First-principles data

- Mg5SeS4 in I4/mmm: HSE06 lattice thermal conductivity in its best direction at 300 K by the Boltzmann equation in HSE06 7.88 W/(m K)
- Be2AlVO6 in C2, temperature: 300, grain: 20: HSE06 lattice thermal conductivity in its best direction at 300 K by the Boltzmann equation in HSE06 22.91 W/(m K), mean lattice thermal conductivity with one isotope of each element at 300 K by the Boltzmann equation in HSE06 18.86 W/(m K), share of the heat-carrying phonons' scattering that is by four-phonon collisions at 300 K by the Boltzmann equation in HSE06 2.7 %, free path beyond which half of the heat is carried at 300 K by the Boltzmann equation in HSE06 76.9 nm, lattice thermal conductivity along a at 300 K by the Boltzmann equation in HSE06 22.64 W/(m K), lattice thermal conductivity along b at 300 K by the Boltzmann equation in HSE06 16.48 W/(m K)